First-principles data

- niobium ruthenium arsenide (NbRuAs) (Pnma): DFT (r2SCAN) nearest neighbours (Ru–As) 2.44 Å, nearest neighbours (Nb–As) 2.69 Å
- calcium lanthanum antimonide (CaLaSb4) (Cmmm): r²SCAN+rVV10 shear modulus 22.8 GPa, Young's modulus 59.7 GPa, Poisson ratio 0.31, density 5.64 g/cm³, hydrostatic bulk modulus 52.1 GPa, universal anisotropy index 0.57
- cobalt chromium oxide (Co5CrO12) (P-1): r²SCAN+U+rVV10 hole mass (along [1−10]) 1.2 m_e
- nickel rhodium germanide (Ni3RhGe2) (Pmc21): DFT (r2SCAN) calculated band gap 0.00 eV
- intermetallic Sc4Co2CuZn (R-3m): DFT (r2SCAN) absorption of a small sphere in water (400 to 700 nm) 19 μm²/μm³, absorption of a small sphere in water (700 to 1350 nm) 8.9 μm²/μm³
- barium neptunium fluoride (BaNp2F8) (C2/m): r²SCAN+U field gradient Vzz (Ba) 7.12 ×10²¹ V/m², field gradient's asymmetry (Ba) 0.26, quadrupole coupling size (Ba) 40.6 MHz, highest NQR line (Ba) 20.6 MHz
- cesium lead plutonium selenide (Cs2PbPuSe4) (P2/m): r²SCAN+rVV10 field gradient Vzz (Pb) 2.47 ×10²¹ V/m², field gradient's asymmetry (Pb) 0.41
- TlScGeBr6 (P312): r²SCAN+rVV10 mean Bader basin volume (Tl) 32.5 Å³, mean Bader basin volume (Sc) 10.5 Å³, mean Bader basin volume (Ge) 17.3 Å³, mean Bader basin volume (Br) 38.6 Å³
- CaZn (Pnma): DFT (r2SCAN) energy of formation -0.25 eV per atom
- barium platinum aluminum germanide (BaPtAl4Ge2) (R-3m): DFT (r2SCAN) mean interband ε2 from 800 to 2500 nm 14
- intermetallic TiCuAuIn (F-43m): DFT (r2SCAN) unscreened plasma energy of free electrons 3.76 eV, lowest plasmon 12.66 eV, sunlight absorbed by an opaque piece 51 %, daylight through a 10 nm film 34 %, mean interband ε2 from 800 to 2500 nm 24
- La3SbAsN (P21/m), 121Sb Mössbauer spectrum: r²SCAN+rVV10 isomer shift against InSb (Sb) 1.04 mm/s, quadrupole coupling (Sb) -4.93 mm/s, field gradient Vzz (Sb) 11.2 ×10²¹ V/m², field gradient's asymmetry (Sb) 0.15
- zirconium molybdenum boride (Zr2MoB2) (P4/mbm): DFT (r2SCAN) field gradient Vzz (Zr) 3.82 ×10²¹ V/m², field gradient's asymmetry (Zr) 0.52, quadrupole coupling size (Zr) 16.2 MHz, highest NQR line (Zr) 4.65 MHz, field gradient Vzz (Mo) 9.70 ×10²¹ V/m², field gradient's asymmetry (Mo) 0.00
- potassium cerium protactinium sulfide (K3Ce2PaS6) (C2/m): r²SCAN+rVV10 mean Bader charge (K) 0.80 e, mean Bader charge (Ce) 1.80 e, mean Bader charge (Pa) 2.14 e, mean Bader charge (S) -1.36 e
- Cr2Ni3Pt4 (C2/m): DFT (r2SCAN) mean Bader charge (Cr) 1.09 e, mean Bader charge (Ni) 0.17 e, mean Bader charge (Pt) -0.67 e
- cerium uranium oxide (CeU2O7) (C2/m): r²SCAN+U hole mass (along b) 2.5 m_e, hole mass (along a) 6.7 m_e